Calculated properties

CdRh5 (P4/mmm), +1.2% uniaxial strain parallel to [110] / r2SCAN meta-GGA (remark: without LO-TO splitting) / top optical phonon: 230 cm⁻¹
TaF4 (I4/mmm) / DFT-LDA / density of states within about 0.2 eV of the Fermi level: 0.544 states/eV per atom
SrSeS (Cmcm) / DFT-LDA / energy of formation: -1.48 eV per atom
Zn2MgO3 (P3m1), under 15 GPa pressure / r2SCAN meta-GGA / mean lattice thermal conductivity at 300 K: 27.84 W/(m K) / lattice thermal conductivity across the c axis at 300 K: 30.62 W/(m K) / lattice thermal conductivity along the c axis at 300 K: 22.28 W/(m K) / mean lattice thermal conductivity at 300 K with a single isotope of each element: 29.59 W/(m K)
LiSbSe2 (R-3m) / DFT (PBEsol) / lattice constant a: 4.005 Å / lattice constant c: 19.31 Å / density: 5.323 g/cm³ / mean distance to the nearest neighbour: 2.795 Å
Al5As4Sb (I-4) / DD-RSH-CAM / computed band gap: 1.97 eV
In2Ag2Te3Se (C2) / OFR2 (remark: doubtful: the gap is so narrow that the bands may be inverted) / mean electron mass: 0.04 electron masses
Mn4Ni3Co (Im-3m) / r2SCAN meta-GGA / net moment: 2.37 μB per atom